{"compound": "near-interface dangling-bond defect on a Si atom bonded to three O atoms, in SiO2 on the polar (0001)/(000-1) surfaces of 4H-SiC", "system": "4.6 Å into the amorphous SiO2 from interface 1, the Si face, (0001), of 4H-SiC against SiO2, total charge 0, reaction: Si• + HF → Si-F + H", "method": "r2SCAN", "remark": "one path at one site in one model; the released atom ends up bonded, not free; an end point may not be fully relaxed; more than one step, with one saddle converged; the reactants have a lower arrangement; only H's modes are counted; not checked against measurements", "ZPE correction to Ea,fwd with ordinary hydrogen (protium) [eV]": -0.160, "forward-barrier shift from zero-point motion with deuterium [eV]": -0.113, "ZPE(transition state) − ZPE(final state) for hydrogen [eV]": -0.110, "ZPE(transition state) − ZPE(final state) for deuterium [eV]": -0.078, "ΔE_ZPE (reaction, H) [eV]": -0.050, "ΔZPE of reaction for D [eV]": -0.035}